Computed values

HSE06 hybrid DFT gives LiIn$_{2}$SbTe$_{2}$ (No. 119) (biaxially strained by -0.75% in the (110) plane) a strain component in the direction normal to (110) of 0.776 %.